NiMn in P4/mmm, No. 123, Hg at the Ni position, 1 in 18 / r2SCAN+rVV10 / density of states within about 0.4 eV of the Fermi level 0.542 states/eV per atom / net spin moment of the cell 0.000 μB / largest spin moment on one atom 3.617 μB